First-principles data

When cyclo[CCHCHCHCHCH]* → cyclo[CCCHCHCHCH]* + H* on Ru(0001) is calculated with harmonic transition-state theory on optB88-vdW//rev-vdW-DF2 (remark: the same calculation in rev-vdW-DF2 missed its lab check on barriers), the log10(kf/s⁻¹) at 200 °C is 4.4, the log10(kf/s⁻¹) at 300 °C is 6.1, the log10(kf/s⁻¹) at 400 °C is 7.3 and the 300 °C reverse rate constant per site at unit coverages, log10(k/s⁻¹) is 7.1.

When the elementary step C2H6* + * → C2H5* + H* on NbSi2(10-12) with Si termination is calculated with harmonic transition-state theory on rev-vdW-DF2 (remark: this method missed its lab check on barriers), the log10(kf/s⁻¹) at 200 °C is 0.7, the log10(kf/s⁻¹) at 300 °C is 2.4, the log10(kf/s⁻¹) at 400 °C is 3.7, the 300 °C reverse rate constant per site at unit coverages, log10(k/s⁻¹) is 0.3 and the common logarithm of the reaction probability per molecule striking the surface from the gas at 300 °C is -9.6.

When scission of surface-bound CCHCHC(C)C into surface-bound CCHCHCC and a carbon adatom on Ir(211) is calculated with harmonic transition-state theory on r2SCAN+rVV10//rev-vdW-DF2 (remark: the same calculation in rev-vdW-DF2 missed its lab check on barriers), the log10(kf/s⁻¹) at 200 °C is -2.4, the log10(kf/s⁻¹) at 300 °C is 0.5, the log10(kf/s⁻¹) at 400 °C is 2.4 and the 300 °C reverse rate constant per site at unit coverages, log10(k/s⁻¹) is -2.3.

When *HCOO → *CO2 + *H over Mo(111) is calculated with harmonic transition-state theory on r2SCAN+rVV10//rev-vdW-DF2 (remark: the same calculation in rev-vdW-DF2 missed its lab check on barriers; the path may rise further; only an estimate, as no saddle converged), the log10(kf/s⁻¹) at 200 °C is 7.8, the log10(kf/s⁻¹) at 300 °C is 8.6, the log10(kf/s⁻¹) at 400 °C is 9.1 and the 300 °C reverse rate constant per site at unit coverages, log10(k/s⁻¹) is 4.2.

When the reaction Si2H6* → 2 SiH3* on Si/Ti-terminated C54-TiSi2(131) (axes a < b < c) is calculated with harmonic transition-state theory on optB88-vdW//rev-vdW-DF2 (remark: the same calculation in rev-vdW-DF2 missed its lab check on barriers), the log10(kf/s⁻¹) at 200 °C is 4.8, the log10(kf/s⁻¹) at 300 °C is 6.1, the log10(kf/s⁻¹) at 400 °C is 7.1, the 300 °C reverse rate constant per site at unit coverages, log10(k/s⁻¹) is -2.9 and the common logarithm of the reaction probability per molecule striking the surface from the gas at 300 °C is 0.0.

We ran harmonic transition-state theory on RPBE//rev-vdW-DF2 on the reaction COH* → OH* + C* on Rh(111) and found that its log10(kf/s⁻¹) at 200 °C is -6.2, its log10(kf/s⁻¹) at 300 °C is -2.9, its log10(kf/s⁻¹) at 400 °C is -0.6 and its 300 °C reverse rate constant per site at unit coverages, log10(k/s⁻¹) is 4.5.

We ran harmonic transition-state theory on rev-vdW-DF2 on the reaction CH3NHC* → CH3NC* + H* on Ni(111) (remark: this method missed its lab check on barriers) and found that its log10(kf/s⁻¹) at 200 °C is 0.6, its log10(kf/s⁻¹) at 300 °C is 2.7, its log10(kf/s⁻¹) at 400 °C is 4.2 and its 300 °C reverse rate constant per site at unit coverages, log10(k/s⁻¹) is 1.5.

When the dissociation of adsorbed CH2NCH into adsorbed CH2N and adsorbed CH on the Ru/Si-terminated (110) surface of CsCl-type RuSi is calculated with harmonic transition-state theory on optB88-vdW//rev-vdW-DF2 (remark: the same calculation in rev-vdW-DF2 missed its lab check on barriers), the log10(kf/s⁻¹) at 200 °C is 2.2, the log10(kf/s⁻¹) at 300 °C is 4.0, the log10(kf/s⁻¹) at 400 °C is 5.3 and the 300 °C reverse rate constant per site at unit coverages, log10(k/s⁻¹) is 0.1.

We ran harmonic transition-state theory on optB88-vdW//rev-vdW-DF2 on the reaction Ta(N(CH3)2)4N* + H* → Ta(N(CH3)2)3N* + HN(CH3)2* on N-terminated ε-TaN(10-11) (remark: the same calculation in rev-vdW-DF2 missed its lab check on barriers) and found that its log10(kf/s⁻¹) at 200 °C, per site at unit coverages is -10.6, its log10(kf/s⁻¹) at 300 °C, per site at unit coverages is -6.4, its log10(kf/s⁻¹) at 400 °C, per site at unit coverages is -3.4 and its 300 °C reverse rate constant per site at unit coverages, log10(k/s⁻¹) is -16.4.

When the fragmentation of surface-bound Mo(CO)5 into surface-bound Mo(CO)4 and CO on the silicon-terminated (10-11) face of MoSi2 in its hexagonal form is calculated with harmonic transition-state theory on r2SCAN+rVV10//rev-vdW-DF2 (remark: the same calculation in rev-vdW-DF2 missed its lab check on barriers; the surface itself rearranges), the log10(kf/s⁻¹) at 200 °C is 8.5, the log10(kf/s⁻¹) at 300 °C is 9.3 and the log10(kf/s⁻¹) at 400 °C is 9.9.

When *COH → *CO + *H on t-WSi2(112) (tetragonal phase, Si-terminated) is calculated with harmonic transition-state theory on optB88-vdW//rev-vdW-DF2 (remark: the same calculation in rev-vdW-DF2 missed its lab check on barriers), the log10(kf/s⁻¹) at 200 °C is 6.8, the log10(kf/s⁻¹) at 300 °C is 7.9 and the log10(kf/s⁻¹) at 400 °C is 8.6.

We ran harmonic transition-state theory on RPBE//rev-vdW-DF2 on AlI3(ads) → AlI2(ads) + I(ads) on IrAl(110) with mixed Al/Ir termination (remark: it probably has a faster way to split) and found that its log10(kf/s⁻¹) at 200 °C is 11.7, its log10(kf/s⁻¹) at 300 °C is 11.9, its log10(kf/s⁻¹) at 400 °C is 11.9, its 300 °C reverse rate constant per site at unit coverages, log10(k/s⁻¹) is 11.1 and its common logarithm of the reaction probability per molecule striking the surface from the gas at 300 °C is 0.0.